First-principles data

[r2SCAN] amorphous phase of In-Ga-Zn-O with 2:1:1 cation stoichiometry, Ga atom (bonded to 5 O; 3.32 Å from the defect) at interstitial H (charge -1; as H on metal; nearest metals Zn at 1.7 Å, Zn at 1.8 Å, In at 2.1 Å, In at 3.1 Å and In at 3.3 Å) (remark: not checked against measurements; a learned potential made the glass; usually not the lowest form at this charge; without the cell's charged background, about 0.2 eV higher per unit of positive charge; with the core hole its sign may differ): Ga 1s binding energy shift without final-state effects, relative to the Ga average in the defect-free film = -0.31 eV, initial-state contribution to the Ga 1s binding energy shift, referenced to the same atom with no defect present = 0.14 eV
[r2SCAN] amorphous form of InGaZnO4, Ga atom (bonded to 4 O; 3.82 Å from the defect) at an O vacancy (charge +2; the missing O was bonded to 2 Ga and 1 Zn; nearest metals Zn at 1.9 Å, Ga at 2.1 Å, Ga at 2.7 Å, In at 3.6 Å and Ga at 3.8 Å) (remark: not checked against measurements; a learned potential made the glass; includes a lasting rearrangement of the glass; without the cell's charged background, about 0.2 eV higher per unit of positive charge; with the core hole its sign may differ): Ga 1s binding energy shift without final-state effects, relative to the Ga average in the defect-free film = -0.13 eV, initial-state contribution to the Ga 1s binding energy shift, referenced to the same atom with no defect present = -0.11 eV
[r2SCAN] indium gallium oxide (amorphous, 1 In per 1 Ga), Ga atom (bonded to 5 O; 2.79 Å from the defect) at interstitial H (charge -1; as a hydroxyl; nearest metals Ga at 2.5 Å, In at 2.6 Å, Ga at 2.8 Å, In at 3.2 Å and In at 3.3 Å) (remark: not checked against measurements; a learned potential made the glass; metals trap two of the electrons, and in HSE06 such forms are almost never as stable as charge +1; without the cell's charged background, about 0.2 eV higher per unit of positive charge; with the core hole its sign may differ): Ga 1s binding energy shift without final-state effects, relative to the Ga average in the defect-free film = -0.19 eV, initial-state contribution to the Ga 1s binding energy shift, referenced to the same atom with no defect present = 0.12 eV
[r2SCAN] gallium zinc oxide (amorphous, 1 Ga per 1 Zn), Ga atom (bonded to 4 O; 1.79 Å from the defect) at an O vacancy (charge +2; the missing O was bonded to 1 Ga and 2 Zn; nearest metals Ga at 1.8 Å, Zn at 2.1 Å, Zn at 2.2 Å, Ga at 3.2 Å and Zn at 3.5 Å) (remark: not checked against measurements; a learned potential made the glass; without the cell's charged background, about 0.2 eV higher per unit of positive charge; with the core hole its sign may differ): Ga 1s binding energy shift without final-state effects, relative to the Ga average in the defect-free film = 0.40 eV, initial-state contribution to the Ga 1s binding energy shift, referenced to the same atom with no defect present = 0.39 eV
[r2SCAN] amorphous phase of In-Ga-Zn-O with 1:1:4 cation stoichiometry, Ga atom (neighbours O at 1.85, 1.87 and 1.89 Å; H at 1.56 Å; nearest metal In at 2.83 Å; 1.56 Å from the defect) at an O vacancy holding one H (charge -1; as H on metal; the missing O was bonded to 1 Ga and 3 Zn; nearest metals Ga at 1.7 Å, Zn at 2.0 Å, Zn at 2.5 Å, Zn at 2.6 Å and Zn at 3.3 Å) (remark: not checked against measurements; a learned potential made the glass; it may ionize in a larger cell; metals trap two of the electrons, and in HSE06 such forms are almost never as stable as charge +1; includes a lasting rearrangement of the glass; without the cell's charged background, about 0.2 eV higher per unit of positive charge; with the core hole its sign may differ): Ga 1s binding energy shift without final-state effects, relative to the Ga average in the defect-free film = 0.46 eV, initial-state contribution to the Ga 1s binding energy shift, referenced to the same atom with no defect present = 0.19 eV
[r2SCAN] indium gallium oxide (amorphous, 1 In per 2 Ga), Ga atom (bonded to 4 O; to 5 O without the defect; 2.58 Å from the defect) at an O vacancy holding two H (charge +2; as one H on metal and a hydroxyl; the missing O was bonded to 1 In and 2 Ga; nearest metals Ga at 1.8 Å, In at 2.1 Å, Ga at 2.2 Å, In at 3.3 Å and Ga at 3.6 Å) (remark: not checked against measurements; a learned potential made the glass; the structure isn't a minimum in HSE06; without the cell's charged background, about 0.2 eV higher per unit of positive charge; with the core hole its sign may differ): Ga 1s binding energy shift without final-state effects, relative to the Ga average in the defect-free film = 0.26 eV, initial-state contribution to the Ga 1s binding energy shift, referenced to the same atom with no defect present = 0.11 eV
[r2SCAN] amorphous In-Ga-Zn oxide (In:Ga:Zn = 1:1:2), Ga atom (bonded to 4 O; 3.40 Å from the defect) at an O vacancy (charge +2; the missing O was bonded to 1 In and 2 Ga; nearest metals In at 2.2 Å, Ga at 3.0 Å, Ga at 3.0 Å, Zn at 3.1 Å and Ga at 3.4 Å) (remark: not checked against measurements; a learned potential made the glass; without the cell's charged background, about 0.2 eV higher per unit of positive charge; with the core hole its sign may differ): Ga 1s binding energy shift without final-state effects, relative to the Ga average in the defect-free film = 0.08 eV, initial-state contribution to the Ga 1s binding energy shift, referenced to the same atom with no defect present = 0.04 eV
[r2SCAN] gallium zinc oxide (amorphous, 5 Ga per 1 Zn), Ga atom (bonded to 4 O; 3.48 Å from the defect) at interstitial H (charge -1; as H on metal; nearest metals Ga at 1.5 Å, Ga at 1.8 Å, Ga at 3.0 Å, Ga at 3.1 Å and Ga at 3.2 Å) (remark: not checked against measurements; a learned potential made the glass; usually not the lowest form at this charge; without the cell's charged background, about 0.2 eV higher per unit of positive charge; with the core hole its sign may differ): Ga 1s binding energy shift without final-state effects, relative to the Ga average in the defect-free film = -0.26 eV, initial-state contribution to the Ga 1s binding energy shift, referenced to the same atom with no defect present = -0.45 eV
[r2SCAN] amorphous In-Ga-Zn oxide (In:Ga:Zn = 2:3:1), Ga atom (bonded to 4 O; 3.15 Å from the defect) at interstitial H (charge -1; as H on metal; nearest metals Zn at 1.6 Å, Ga at 2.6 Å, Ga at 2.7 Å, Ga at 3.1 Å and Ga at 3.1 Å) (remark: not checked against measurements; a learned potential made the glass; usually not the lowest form at this charge; without the cell's charged background, about 0.2 eV higher per unit of positive charge; with the core hole its sign may differ): Ga 1s binding energy shift without final-state effects, relative to the Ga average in the defect-free film = -0.37 eV, initial-state contribution to the Ga 1s binding energy shift, referenced to the same atom with no defect present = -0.05 eV
[r2SCAN] amorphous phase of In-Ga-Zn-O with 4:2:3 cation stoichiometry, Ga atom (bonded to 4 O; 2.82 Å from the defect) at interstitial H (charge -1; as a hydroxyl; nearest metals Zn at 2.4 Å, Zn at 2.4 Å, Ga at 2.5 Å, Zn at 2.6 Å and Ga at 2.8 Å) (remark: not checked against measurements; a learned potential made the glass; it may ionize in a larger cell; metals trap two of the electrons, and in HSE06 such forms are almost never as stable as charge +1; without the cell's charged background, about 0.2 eV higher per unit of positive charge; with the core hole its sign may differ): Ga 1s binding energy shift without final-state effects, relative to the Ga average in the defect-free film = -0.02 eV, initial-state contribution to the Ga 1s binding energy shift, referenced to the same atom with no defect present = -0.05 eV
[r2SCAN] amorphous phase of In-Ga-Zn-O with 1:4:1 cation stoichiometry, Ga atom (bonded to 5 O; 3.53 Å from the defect) at interstitial H (charge +1; as a hydroxyl; nearest metals In at 2.4 Å, Ga at 2.5 Å, Ga at 2.6 Å, Ga at 2.8 Å and Ga at 3.0 Å) (remark: not checked against measurements; a learned potential made the glass; without the cell's charged background, about 0.2 eV higher per unit of positive charge; with the core hole its sign may differ): Ga 1s binding energy shift without final-state effects, relative to the Ga average in the defect-free film = 0.25 eV, initial-state contribution to the Ga 1s binding energy shift, referenced to the same atom with no defect present = 0.06 eV
[r2SCAN] indium gallium oxide (amorphous, 2 In per 1 Ga), Ga atom (bonded to 5 O; 3.97 Å from the defect) at interstitial H (charge -1; as a hydroxyl; nearest metals Ga at 2.4 Å, In at 2.6 Å, In at 2.6 Å, Ga at 2.8 Å and In at 2.9 Å) (remark: not checked against measurements; a learned potential made the glass; metals trap two of the electrons, and in HSE06 such forms are almost never as stable as charge +1; without the cell's charged background, about 0.2 eV higher per unit of positive charge; with the core hole its sign may differ): Ga 1s binding energy shift without final-state effects, relative to the Ga average in the defect-free film = 0.26 eV, initial-state contribution to the Ga 1s binding energy shift, referenced to the same atom with no defect present = 0.02 eV
[r2SCAN] amorphous phase of In-Ga-Zn-O with 3:1:2 cation stoichiometry, Ga atom (bonded to 4 O; 3.67 Å from the defect) at interstitial H (charge -1; as a hydroxyl; nearest metals Ga at 2.4 Å, In at 2.6 Å, Zn at 2.7 Å, In at 2.7 Å and In at 2.9 Å) (remark: not checked against measurements; a learned potential made the glass; metals trap two of the electrons, and in HSE06 such forms are almost never as stable as charge +1; includes a lasting rearrangement of the glass; without the cell's charged background, about 0.2 eV higher per unit of positive charge; with the core hole its sign may differ): Ga 1s binding energy shift without final-state effects, relative to the Ga average in the defect-free film = 0.15 eV, initial-state contribution to the Ga 1s binding energy shift, referenced to the same atom with no defect present = 0.04 eV
[r2SCAN] amorphous form of Ga2O3, Ga atom (bonded to 5 O; to 4 O without the defect; 2.55 Å from the defect) at interstitial H (charge +1; as a hydroxyl; nearest metals Ga at 2.4 Å, Ga at 2.5 Å, Ga at 2.6 Å, Ga at 2.6 Å and Ga at 2.7 Å) (remark: not checked against measurements; a learned potential made the glass; without the cell's charged background, about 0.2 eV higher per unit of positive charge; with the core hole its sign may differ): Ga 1s binding energy shift without final-state effects, relative to the Ga average in the defect-free film = 0.14 eV, initial-state contribution to the Ga 1s binding energy shift, referenced to the same atom with no defect present = 0.20 eV
[r2SCAN] amorphous In-Ga oxide (In:Ga = 3:1), Ga atom (bonded to 4 O; to 5 O without the defect; 3.23 Å from the defect) at an O vacancy (charge +2; the missing O was bonded to 4 In; nearest metals In at 2.0 Å, In at 2.2 Å, In at 2.3 Å, In at 3.0 Å and Ga at 3.2 Å) (remark: not checked against measurements; a learned potential made the glass; without the cell's charged background, about 0.2 eV higher per unit of positive charge; with the core hole its sign may differ): Ga 1s binding energy shift without final-state effects, relative to the Ga average in the defect-free film = 0.21 eV, initial-state contribution to the Ga 1s binding energy shift, referenced to the same atom with no defect present = -0.01 eV
[r2SCAN] amorphous phase of In-Ga-Zn-O with 1:3:6 cation stoichiometry, Ga atom (bonded to 5 O; 2.38 Å from the defect) at interstitial H (charge +1; as a hydroxyl; nearest metals Zn at 2.4 Å, Ga at 2.4 Å, Ga at 2.5 Å, Ga at 2.5 Å and Zn at 2.6 Å) (remark: not checked against measurements; a learned potential made the glass; includes a lasting rearrangement of the glass; without the cell's charged background, about 0.2 eV higher per unit of positive charge; with the core hole its sign may differ): Ga 1s binding energy shift without final-state effects, relative to the Ga average in the defect-free film = 0.25 eV, initial-state contribution to the Ga 1s binding energy shift, referenced to the same atom with no defect present = 0.18 eV